Computed values

amorphous form of InGaZnO$_{4}$, In atom (bonded to 6 O; 3.08 Å from the defect) at interstitial H (charge +1; as a hydroxyl; nearest metals Ga at 2.4 Å, Zn at 2.5 Å, Zn at 2.7 Å, Zn at 2.8 Å and Ga at 2.9 Å) by LAK on r²SCAN geometries (remark: such values missed their lab check, which had only other elements; a learned potential made the glass; includes a lasting rearrangement of the glass) → quadrupole coupling C_Q of ¹¹⁵In -76 MHz
In-Ga-Zn oxide (amorphous, 2:1:3 metal atomic ratio), In atom (bonded to 5 O at 2.05 to 2.35 Å) (the lower in coupling of 2 such), pristine, quenched model 2 by DFT (r2SCAN) (remark: such values missed their lab check, which had only other elements; a learned potential made the glass; the sign means little, as η is near 1) → quadrupole coupling C_Q of ¹¹⁵In -301 MHz, field-gradient asymmetry η 0.91
In-Ga-Zn oxide (amorphous, 5:1:6 metal atomic ratio), In atom (bonded to 6 O at 2.12 to 2.32 Å), pristine, quenched model 3 by HSE06 on r²SCAN geometries (remark: such values missed their lab check, which had only other elements; a learned potential made the glass) → quadrupole coupling C_Q of ¹¹⁵In 194 MHz
In-Ga-Zn oxide (amorphous, 2:3:1 metal atomic ratio), In atom (bonded to 5 O at 2.05 to 2.22 Å), pristine, quenched model 2 by LAK on r²SCAN geometries (remark: such values missed their lab check, which had only other elements; a learned potential made the glass) → quadrupole coupling C_Q of ¹¹⁵In 224 MHz
amorphous In-Ga mixed oxide with a molar In-to-Ga ratio of 3:1, In atom (bonded to 5 O; 3.90 Å from the defect) at an O vacancy (charge +2; the missing O was bonded to 3 In; nearest metals In at 2.2 Å, In at 2.3 Å, In at 2.3 Å, In at 3.6 Å and In at 3.6 Å) by HSE06 on r²SCAN geometries (remark: such values missed their lab check, which had only other elements; a learned potential made the glass; the sign means little, as η is near 1) → quadrupole coupling C_Q of ¹¹⁵In -175 MHz
amorphous In-Ga-Zn oxide (In:Ga:Zn = 2:1:1), In atom (bonded to 5 O at 2.04 to 2.17 Å), defect-free, quenched sample 2 by LAK on r²SCAN geometries (remark: such values missed their lab check, which had only other elements; a learned potential made the glass) → quadrupole coupling C_Q of ¹¹⁵In 223 MHz
In-Ga-Zn oxide (amorphous, 2:2:1 metal atomic ratio), In atom (bonded to 5 O; to 4 O without the defect; 2.96 Å from the defect) at interstitial H (charge -1; as a hydroxyl; nearest metals Zn at 2.6 Å, In at 2.7 Å, In at 2.8 Å, In at 3.0 Å and Ga at 3.2 Å) by HSE06 on r²SCAN geometries (remark: such values missed their lab check, which had only other elements; a learned potential made the glass; metals trap two of the electrons, and in HSE06 such forms are almost never as stable as charge +1; includes a lasting rearrangement of the glass) → quadrupole coupling C_Q of ¹¹⁵In -161 MHz
amorphous In-Ga mixed oxide with a molar In-to-Ga ratio of 1:1, In atom (bonded to 6 O at 2.14 to 2.23 Å), pristine, quenched model 3 by HSE06 on r²SCAN geometries (remark: such values missed their lab check, which had only other elements; a learned potential made the glass; the sign means little, as η is near 1) → quadrupole coupling C_Q of ¹¹⁵In -108 MHz
In-Ga-Zn oxide (amorphous, 3:1:1 metal atomic ratio), In atom (bonded to 6 O; 3.78 Å from the defect) at interstitial H (charge -1; as H on metal; nearest metals In at 1.8 Å, Ga at 1.8 Å, In at 3.1 Å, Ga at 3.1 Å and In at 3.4 Å) by HSE06 on r²SCAN geometries (remark: such values missed their lab check, which had only other elements; a learned potential made the glass; usually not the lowest form at this charge) → quadrupole coupling C_Q of ¹¹⁵In -195 MHz
In-Ga-Zn oxide (amorphous, 4:1:1 metal atomic ratio), In atom (bonded to 4 O and 1 H; to 5 O without the defect; 2.06 Å from the defect) at an O vacancy holding two H (charge 0; as two H on metals; the missing O was bonded to 4 In; nearest metals In at 2.2 Å, In at 2.2 Å, In at 2.2 Å, In at 2.3 Å and In at 3.7 Å) by HSE06 on r²SCAN geometries (remark: such values missed their lab check, which had only other elements; a learned potential made the glass; includes a lasting rearrangement of the glass) → quadrupole coupling C_Q of ¹¹⁵In 305 MHz
In-Ga-Zn oxide (amorphous, 4:2:3 metal atomic ratio), In atom (bonded to 5 O; 3.74 Å from the defect) at an O vacancy holding two H (charge 0; as two H on metals; the missing O was bonded to 3 In; nearest metals In at 1.9 Å, In at 2.2 Å, In at 2.3 Å, Zn at 2.9 Å and Zn at 3.2 Å) by LAK on r²SCAN geometries (remark: such values missed their lab check, which had only other elements; a learned potential made the glass) → quadrupole coupling C_Q of ¹¹⁵In 323 MHz
amorphous In2O3, In atom (bonded to 6 O at 2.11 to 2.36 Å), defect-free, quenched sample 2 by HSE06 on r²SCAN geometries (remark: such values missed their lab check, which had only other elements; a learned potential made the glass) → quadrupole coupling C_Q of ¹¹⁵In -150 MHz
In-Ga-Zn oxide (amorphous, 2:1:2 metal atomic ratio), In atom (bonded to 5 O at 2.09 to 2.15 Å), pristine, quenched model 4 by DFT (r2SCAN) (remark: such values missed their lab check, which had only other elements; a learned potential made the glass) → quadrupole coupling C_Q of ¹¹⁵In 195 MHz, field-gradient asymmetry η 0.30
amorphous In-Zn mixed oxide with a molar In-to-Zn ratio of 5:1, In atom (neighbours O at 2.11, 2.14, 2.17, 2.17 and 2.30 Å; nearest metal Zn at 3.00 Å; 2.15 Å from the defect) at an O vacancy (charge +2; the missing O was bonded to 4 In; nearest metals In at 2.1 Å, In at 2.2 Å, In at 2.4 Å, In at 2.8 Å and In at 3.6 Å) by HSE06 on r²SCAN geometries (remark: such values missed their lab check, which had only other elements; a learned potential made the glass) → quadrupole coupling C_Q of ¹¹⁵In 301 MHz, field-gradient asymmetry η 0.64
In-Ga-Zn oxide (amorphous, 10:1:1 metal atomic ratio), In atom (bonded to 5 O; 3.56 Å from the defect) at an O vacancy holding one H (charge -1; as H on metal; the missing O was bonded to 4 In; nearest metals In at 2.2 Å, In at 2.2 Å, In at 2.2 Å, In at 2.3 Å and In at 3.6 Å) by LAK on r²SCAN geometries (remark: such values missed their lab check, which had only other elements; a learned potential made the glass; it may ionize in a larger cell; metals trap two of the electrons, and in HSE06 such forms are almost never as stable as charge +1; the sign means little, as η is near 1) → quadrupole coupling C_Q of ¹¹⁵In 247 MHz
In-Ga-Zn oxide (amorphous, 1:3:2 metal atomic ratio), In atom (bonded to 5 O; 2.65 Å from the defect) at an O vacancy holding two H (charge +2; as one H on metal and a hydroxyl; the missing O was bonded to 2 In, 1 Ga and 1 Zn; nearest metals Ga at 1.7 Å, In at 2.2 Å, Zn at 2.6 Å, In at 2.7 Å and Ga at 3.7 Å) by LAK on r²SCAN geometries (remark: such values missed their lab check, which had only other elements; a learned potential made the glass) → quadrupole coupling C_Q of ¹¹⁵In -422 MHz